Calculated properties

| Compound | Space group | Functional | Result |
|---|---|---|---|
| NpBa₂Cl₈ | C2/m | HSE | theoretical VBM–CBM gap 2.76 eV |
| C₂₄H₄₆Cl₂P₂Pd | P1̄ | r²SCAN+rVV10 | C45 -1.8 GPa; C46 2.0 GPa; C56 -1.7 GPa |
| AuCsBrCl₂ | I4/mmm | r²SCAN+rVV10 | valence-band separation Ev1 − Ev2 0.73 eV |
| Zn₃Rh₂Li | Cmmm | r²SCAN | imaginary part of the dielectric constant due to interband transitions at 3 eV 8.3; imaginary part of the dielectric constant due to interband transitions at 5 eV 7.9 |
| Nb2Co3Ge | P63/mmc | r²SCAN | number of electrons in occupied 4p states per Ge atom 3.2; EF-referenced center of mass of the occupied Ge 4p partial DOS -4.24 eV |
| K2In2Te3 | C2/m | r²SCAN+rVV10 | theoretical lowest direct bandgap 1.32 eV; theoretical energy gap including spin-orbit interaction 1.22 eV |
| Mg₁₇Ca₂ | R3̄m | r²SCAN | volume per atom 25.0 A^3/atom |
| PtO₄ | C2/m | r²SCAN+rVV10 | G-modulus 27.4 GPa; elastic modulus (E) 68.6 GPa; transverse contraction ratio 0.25; calculated density 6.56 g cm⁻³; bulk modulus (K) 24.5 GPa; universal anisotropy index (5G_V/GR + KV/KR − 6) 13 |
| TaBaTlSe₄ | P2₁/m | r²SCAN+rVV10 | ΔHf -1.24 eV/atom |
| PuScK₂S₄ | P2/m | r²SCAN+rVV10 | theoretical VBM–CBM gap 0.86 eV |
| Sn₄Au₂La₃ | C2/m | r²SCAN | number of electrons in occupied 5d states per La atom 2.1; EF-referenced center of mass of the occupied La 5d partial DOS -2.18 eV; number of electrons in occupied 4f states per La atom 0.2; EF-referenced center of mass of the occupied La 4f partial DOS -1.70 eV; number of electrons in occupied 5d states per Au atom 9.6; EF-referenced center of mass of the occupied Au 5d partial DOS -4.99 eV |
| PdMn₄Zr₅ | P4/mmm | r²SCAN | ΔHf -0.14 eV/atom |
| Zn₅IrNi₄ | P4/mmm | r²SCAN | volume per atom 12.0 A^3/atom |
| Cu₂Pt₃Co | Cmmm | r²SCAN | ΔHf -0.16 eV/atom |
| VInZnF₆ | C2 | r²SCAN+U | total magnetic moment per atom 0.22 μ_B/atom |
| MnBa₃N₃ | P6₃/m | r²SCAN | total magnetic moment per atom 0.00 μ_B/atom |
| CaBaS₂ | P6₃/mmc | r²SCAN+rVV10 | bulk modulus K 53 GPa |
| TiUK₂S₆ | Cm | r²SCAN | K-site Vzz -0.24 ×10²¹ V/m²; K quadrupolar asymmetry parameter ηQ 0.22; K NQCC (absolute value) 0.350 MHz; position of the highest-frequency peak in the potassium NQR spectrum 0.176 MHz; Ti-site Vzz -1.09 ×10²¹ V/m²; Ti quadrupolar asymmetry parameter ηQ 0.82 |
| (NH4)2PO2NH2S | P-1 | r²SCAN+rVV10 shifted to the HSE06 gap | E_onset (direct absorption, α = 1/μm) 5.75 eV; theoretical optical absorption onset relative to Eg 0.40 eV; E_onset (direct absorption, α = 10/μm) 6.73 eV; α at 589 nm (direct transitions only) 0.00 per μm; maximum theoretical PV efficiency for a 0.5-micrometer-thick absorber (direct absorption only) 0.0 % |
| CoNiY₂O₆ | R3̄ | r²SCAN+U | magnetic moment on the nickel atom 1.55 μ_B; magnetic moment on the cobalt atom 1.33 μ_B |
| Mo₂AsP₃ | Cm | r²SCAN | mean Bader charge on molybdenum atoms 0.86 e; mean Bader charge on arsenic atoms -0.23 e; mean Bader charge on phosphorus atoms -0.50 e |
| Bi₄Pt₂Sr₃ | C2/m | r²SCAN+rVV10 | volume-normalised absorption cross-section of a small spherical particle in water over 400–700 nm 18 μm²/μm³; volume-normalised absorption cross-section of a small spherical particle in water over 700–1350 nm 5.5 μm²/μm³ |
| InPS₄ | P2₁/c | r²SCAN+rVV10 | number of electrons in occupied 5s states per In atom 0.9; In 5s-band center vs. VBM (occupied states) -6.07 eV; number of electrons in occupied 5p states per In atom 1.5; number of electrons in occupied 3p states per P atom 2.8; number of electrons in occupied 3p states per S atom 4.5; S 3p-band center vs. VBM (occupied states) -2.37 eV |
| ZnPdMg₂ | Cmcm | r²SCAN | reflectance (λ = 450 nm) 67 %; reflectance (λ = 550 nm) 70 %; reflectance (λ = 633 nm) 72 %; reflectance (λ = 650 nm) 73 % |